Computed values

formula & case & theory & remark & closest-contact distance between adsorbate Cl and surface H atoms not bonded to each other [Å] & largest change in Si-Cl bond length on adsorption [Å] & largest change in Si-H bond length on adsorption [Å] \\
\hline
SiH$_2$Cl$_2$ on F/H-terminated AlN(10$\bar{1}$0) (one F atop every surface Al, one H atop every surface N) & coverage 1.08 per nm², intact & r2SCAN+rVV10 & at best metastable, as a reacted form is lower in r2SCAN+rVV10 & 2.75 & 0.009 & -0.005 \\